DFT results

PtIn$_2$ (#225) (+3% shear strain between [110] and [001]) was studied in HSE, where its average DOS within approximately ±0.2 eV of the Fermi level equals 0.332 states/eV per atom, its average v$_F$ equals 13.09 10⁵ m/s, its strain energy per atom equals 2.828 meV/atom and its shearing stress equals 1.364 GPa.

Within r²SCAN, Ca2PtGaO6 (R-3) (at 12 GPa) is found to have an average DOS within approximately ±0.2 eV of the Fermi level of 0.492 states/eV per atom.

HfSn2Te6 (P-3m1) (+2% biaxial strain in the (0001) plane, other dimensions held) was studied in rVV10, where its average DOS within approximately ±0.2 eV of the Fermi level equals 0.536 states/eV per atom, its strain energy per atom equals 5.985 meV/atom and its direction-averaged in-plane stress σ$_{ip}$ (positive for tension) equals 1.327 GPa.

CuAl (#221) (+1.6% biaxial strain in the (001) plane) was studied in DFT-LDA, where its average DOS within approximately ±0.2 eV of the Fermi level equals 0.291 states/eV per atom, its average v$_F$ equals 9.071 10⁵ m/s and its direction-averaged in-plane stress σ$_{ip}$ (positive for tension) equals -1.910 GPa.

Within LDA (VWN), Cu$_2$In (#160) (remark: doubtful) is found to have an average DOS within approximately ±0.2 eV of the Fermi level of 0.346 states/eV per atom and an average v$_F$ of 8.767 10⁵ m/s.

Within r2SCAN+SOC, W3Mo3Pt2 (P-4m2) is found to have an average DOS within approximately ±0.2 eV of the Fermi level of 0.750 states/eV per atom.

Within HSE, MgRuIrAl (F-43m) is found to have an average DOS within approximately ±0.2 eV of the Fermi level of 0.577 states/eV per atom, an average v$_F$ of 7.267 10⁵ m/s, a Voigt–Reuss–Hill shear modulus of 101.0 GPa, a Young's modulus (Voigt–Reuss–Hill average) of 257.9 GPa, an elastic stiffness c11 of 314.9 GPa and an elastic stiffness c12 of 131.5 GPa.

TaSi$_2$ (#63) was studied in r2SCAN+D3(BJ), where its average DOS within approximately ±0.2 eV of the Fermi level equals 0.366 states/eV per atom.

Sn7C (Pm) (+3.6% shear strain between [001] and [010]) was studied in OFR2, where its average DOS within approximately ±0.2 eV of the Fermi level equals 0.222 states/eV per atom.

NaS3 (Imm2) was studied in MS0, where its average DOS within approximately ±0.2 eV of the Fermi level equals 0.160 states/eV per atom and its average v$_F$ equals 5.471 10⁵ m/s.

RhGa (#221) (on the lattice of CoGa) was studied in WC, where its average DOS within approximately ±0.2 eV of the Fermi level equals 0.326 states/eV per atom and its average v$_F$ equals 5.625 10⁵ m/s.

Within rVV10, TiPtS2Se2 (P3m1) (-3% uniaxial strain along [1-100], other dimensions held) is found to have an average DOS within approximately ±0.2 eV of the Fermi level of 0.220 states/eV per atom, a strain energy per atom of 8.181 meV/atom and a uniaxial stress (+ tensile, − compressive) of -4.136 GPa.

SrCaAg$_2$Ga$_2$ (#164) was studied in rev-vdW-DF2, where its average DOS within approximately ±0.2 eV of the Fermi level equals 0.653 states/eV per atom.

Within GGA-PBEsol, TiCu$_3$Al$_2$ (#123) is found to have an average DOS within approximately ±0.2 eV of the Fermi level of 0.415 states/eV per atom, a degree of spin polarisation around E$_F$ of -2.53 % and a maximum spin magnetic moment on a single atom of 0.570 μB.

Within TASK, Nb$_4$N$_5$ (#87) (-0.8% biaxial strain in the (001) plane) is found to have an average DOS within approximately ±0.2 eV of the Fermi level of 0.178 states/eV per atom.

LuRu (#221) was studied in r²SCAN, where its average DOS within approximately ±0.2 eV of the Fermi level equals 0.903 states/eV per atom, its average v$_F$ equals 5.450 10⁵ m/s, its free-carrier plasma energy averaged over all directions equals 7.319 eV and its orientationally averaged ρλ figure of merit equals 7.043 10⁻¹⁶ Ω m².

Within r²SCAN, TaNb$_3$AsBi$_3$ (#25) is found to have an average DOS within approximately ±0.2 eV of the Fermi level of 0.259 states/eV per atom.

Within r²SCAN, CoPtSi4 (R-3m) is found to have an average DOS within approximately ±0.2 eV of the Fermi level of 0.178 states/eV per atom, a free-carrier plasma energy averaged over all directions of 5.003 eV, a free-carrier plasma energy in the ab plane of 5.280 eV, a Drude plasma frequency for light polarized along c of 4.394 eV, an orientationally averaged ρλ figure of merit of 17.99 10⁻¹⁶ Ω m² and a product of resistivity and electron mean free path in the ab plane of 16.11 10⁻¹⁶ Ω m².

Within r²SCAN, LaY$_2$NC$_2$ (#164) (-2% biaxial strain in the (0001) plane) is found to have an average DOS within approximately ±0.2 eV of the Fermi level of 1.055 states/eV per atom, a strain energy per atom of 10.62 meV/atom and a direction-averaged in-plane stress σ$_{ip}$ (positive for tension) of -5.101 GPa.

LaNiIn2Si (Imm2) was studied in WC, where its average DOS within approximately ±0.2 eV of the Fermi level equals 0.294 states/eV per atom.

Within vdW-DF2, Pt$_2$RhCu$_3$ (#123) is found to have an average DOS within approximately ±0.2 eV of the Fermi level of 1.081 states/eV per atom, a degree of spin polarisation around E$_F$ of -24.31 % and a maximum spin magnetic moment on a single atom of 0.581 μB.

Ca$_2$RuIrGaSi (#25) (+4.5% shear strain between [010] and [100]) was studied in rev-vdW-DF2, where its average DOS within approximately ±0.2 eV of the Fermi level equals 0.338 states/eV per atom, its strain energy per atom equals 9.287 meV/atom and its shearing stress equals 3.187 GPa.

Within MS-PBEl, Pd$_5$Hg (#65) is found to have an average DOS within approximately ±0.2 eV of the Fermi level of 1.158 states/eV per atom.

Within r²SCAN, BaMn2Sn2 (I4/mmm) is found to have an average DOS within approximately ±0.2 eV of the Fermi level of 0.221 states/eV per atom and a maximum spin magnetic moment on a single atom of 4.259 μB.